Calculated properties

Calculations on a substitutional Ni impurity at the Ga site in TlSe-type In₀.₅Ga₀.₅Te (site fraction 1/8) with HSE06 (remark: doubtful) yield a total magnetic moment per cell of 2.994 μ_B.
With PBEsol, we obtain for MgCu₂TiS₄ (#82) a bulk modulus B_0 of 81 GPa.
With r2SCAN, we obtain for Sr2Au3Ag (Cm) an electronic DOS in a window of about ±0.2 eV centered on the Fermi energy of 0.290 states/eV per atom.
With r2SCAN, we obtain for Mn substituting for Ta (site 2 of 2) in TaIr (Pmma) (1 in 12) an electronic DOS in a window of about ±0.4 eV centered on the Fermi energy of 0.702 states/eV per atom, a spin polarization near the Fermi level of -3.03 %, a total magnetic moment per cell of 3.151 μ_B and a maximum atom-resolved spin moment of 3.670 μ_B.
With r2SCAN, we obtain for the TiMo (010) surface (#59) (film thickness 4.4 Å) a work function φ of 4.47 eV.
With r2SCAN, we obtain for a neutral vacancy on the Co sublattice in Rb₂CoNi₂S₄ (#69) (simulation box of 36 atoms) a total magnetic moment per cell of 4.998 μ_B and a maximum atom-resolved spin moment of 1.432 μ_B.
With PBEsol, we obtain for VCoNi (Imm2) (remark: doubtful: the cell and its end members may not have kept one structure) a ΔH_mix relative to VNi₂ (Immm) and VCo₂ (Immm) of 14.9 meV atom⁻¹.
Calculations on a neutral Si vacancy in PtPdSi (Pnma) (24-atom cell, from the pure elements) with HSE06 (remark: doubtful: it includes the strain energy of another functional's geometry) yield a defect formation enthalpy ΔH_f of 3.07 eV.